Computed values

Q: What does ωB97X-D3(BJ) give for gaseous In(OEt)⁻ (doublet, anion of: ethoxoindium)?
A: The In–O interatomic distance is 2.109 Å.

Task: estimate the transition-state theory on rev-vdW-DF2//r²SCAN+rVV10 result for (cyclopentadienyl)trimethoxohafnium adsorbed on a full inhibitor layer of acetylacetone (enol) (bound by Hacac → C5H7O2* + ½ H2; 2.7 per nm²), less one molecule per cell, on clean (110) facet of W (surface cell area 1.48 nm², p = 10 Pa) (remark: not checked against measurements; with estimated vibrations).
Answer: log10(equilibrium coverage) of the molecularly adsorbed species at 250 °C, as a fraction of sites and with reactions neglected -0.9

Q: What does r²SCAN give for an interstitially incorporated N2 molecule in amorphous indium-gallium oxide (In:Ga molar ratio of 1:5) (adjacent to a void, where the charge 0 state is an N2 molecule with no metal bound to either N, Fermi energy at the conduction band edge, relative to gaseous N2) (remark: a learned potential made the glass; not checked against measurements; without dispersion; one site in one model)?
A: The defect formation energy E^f[X^q] for q = 0 is 0.54 eV.

Q: What does r²SCAN+rVV10 give for the reaction O-H* + SiH2(NEt2)2 → O-SiH(NEt2)2* + H2 (first ligand exchange) on SiO2 (amorphous, OH coverage 4.1 nm⁻²) (cell area 1.45 nm²) (remark: one patch of a glass that a learned potential made)?
A: The computed thin-slab band gap including surface states before the reaction is 6.20 eV, the computed E_LUMO − E_HOMO of the thin slab in the TS configuration (surface states counted) is 3.74 eV and the computed thin-slab band gap with surface states for the product surface after any gaseous product has desorbed is 3.90 eV.

Task: estimate the harmonic transition-state theory on RPBE//rev-vdW-DF2 result for the reaction Al(dmap)Cl2* → Al(dmap)Cl* + Cl* on Al/Ni-terminated NiAl(110) (dmap: 1-dimethylamino-2-propoxide) (remark: the saddle has no imaginary mode on a rigid slab).
Answer: log10 of the reverse rate constant in s⁻¹ at 300 °C, per site at unit coverages 13.1 and log10 of the reactive sticking coefficient at 300 °C -5.7

Task: estimate the HSE result for GaPtSc (No. 62) (r²SCAN geometry, b < a < c setting).
Answer: average Fermi velocity 7.23 ×10⁵ m/s

Q: What does r²SCAN+rVV10 give for the etch step (*N)SiF3 + HCl(g) → *NH + SiClF3(g) (HCl breaking the last Si-N back bond; once the site has reacted with 2 HF) on β-Si3N4(0001) with 6.0 × 10¹⁴ OH/cm² and 6.0 × 10¹⁴ NH/cm² (cell area 1.50 nm²) (remark: the reference surface relaxed to a lower form; the surface is metastable, as it has a lower form)?
A: The outward dipole difference per cell, μ_final − μ_initial, between the surfaces after and before the step, with any gaseous product desorbed is 0.25 e Å.

Task: estimate the r²SCAN+rVV10 result for zinc- and silicon-codoped wurtzite GaN, with 12.5% and 12.5% of cation sites occupied, respectively (no applied stress, one SQS realization with cell contents Ga36Zn6Si6N48) (remark: not checked against measurements).
Answer: thickness coupling coefficient kt² 1.4 %

Task: estimate the transition-state theory on optB88-vdW//r²SCAN+rVV10 result for RuO4 adsorbed on a full inhibitor layer of butylamine (bound by BuNH2 → C4H10N* + ½ H2; 2.5 per nm²), less one molecule per cell, on bare Ru(0001) (1.57 nm² cell) (remark: not checked against measurements; a better pose may have been missed; the adsorbed precursor has a lower state, perhaps behind a barrier; with estimated vibrations).
Answer: Arrhenius activation energy of molecular desorption at 250 °C 4.34 eV, decadic logarithm of the molecular desorption rate constant in s⁻¹ at 150 °C -34.0, decadic logarithm of the molecular desorption rate constant in s⁻¹ at 250 °C -24.1 and decadic logarithm of the molecular desorption rate constant in s⁻¹ at 350 °C -17.4

Q: What does unimolecular rate theory on PBE0-D3(BJ) give for gaseous CH2F2 (10 Pa diluted in 100 Pa N2) (remark: the same calculation in ωB97M-V missed its lab check on main-group rates)?
A: The log10 of the total rate of unimolecular breakdown in one step, in s⁻¹, at 100 °C is -34.5, the log10 of the total rate of unimolecular breakdown in one step, in s⁻¹, at 200 °C is -24.5, the log10 of the total rate of unimolecular breakdown in one step, in s⁻¹, at 300 °C is -18.1 and the log10 of the total rate of unimolecular breakdown in one step, in s⁻¹, at 400 °C is -13.6.

Q: What does r²SCAN give for a Ga atom (bonded to 5 O; 3.78 Å from the defect) at an O vacancy holding two H (charge +2; as one H on metal and a hydroxyl; the missing O was bonded to 4 Ga; nearest metals Ga at 1.8 Å, Ga at 2.0 Å, Ga at 2.2 Å, Ga at 2.2 Å and Ga at 3.3 Å) in amorphous indium gallium oxide with an atomic In:Ga ratio of 1:2 (remark: such values missed their lab check; a learned potential made the glass)?
A: The ⁷¹Ga NMR quadrupolar coupling parameter C_Q is -13.2 MHz and the electric-field-gradient (EFG) asymmetry η is 0.71.

Task: estimate the r²SCAN-D4//ωB97X-D3(BJ) result for the gas-phase dissociation MoCl4(OtBu) → MoCl4 + OtBu (remark: not checked against measurements).
Answer: bond dissociation energy (BDE) at 0 K 2.51 eV

Task: estimate the r²SCAN result for an In atom (bonded to 6 O; to 5 O without the defect; 3.59 Å from the defect) at an O vacancy (charge 0; the missing O was bonded to 4 In; nearest metals In at 1.6 Å, In at 1.8 Å, In at 2.2 Å, In at 2.5 Å and In at 3.6 Å) in am-In2O3 (remark: not checked against measurements; a learned potential made the glass; with the core hole its sign may differ).
Answer: initial-state chemical shift of the In 1s binding energy from its mean in the defect-free film -0.13 eV and ΔE_B(In 1s, initial state) with respect to the same site in the defect-free cell -0.27 eV

Task: estimate the r²SCAN result for (Al, V)-codoped t-ZrO2 (P42/nmc) with dopants on 9.38% and 9.38% of cation sites, respectively (no applied stress, one SQS realization with cell contents Zr26Al3V3O64) (remark: not checked against measurements; the tetragonal cell is distorted, and is tetragonal only on average).
Answer: computed E_g (counting any defect levels) 2.56 eV

Task: estimate the r²SCAN+rVV10 result for the Cr(110)/wz-GaN(0001)/Cr(110) heterostructure under short-circuit conditions (8 cation planes thick, bcc Cr strained to fit the film, single domain, at the interface that the polarization points away from) (remark: not checked against measurements; an interface reacted).
Answer: vertical distance between the outermost film cations and the electrode's surface plane 2.28 Å, vertical buckling in the electrode's terminating layer at the interface 0.64 Å, Bader charge summed over the near half of the electrode, per interface area 8.71 e/nm², average net charge on the film's outermost nitrogen atoms from Bader analysis -1.60 e and maximum height of the film's N atoms above its outermost cation plane 3.31 Å

Task: estimate the PBE0-D3(BJ)//ωB97X-D3(BJ) result for the gas-phase ion-pair formation e⁻ + BMe2(NMe2) → BMe2⁺ + NMe2⁻ + e⁻ (remark: not checked against measurements).
Answer: minimum energy thermochemically required for the reaction at 0 K 10.76 eV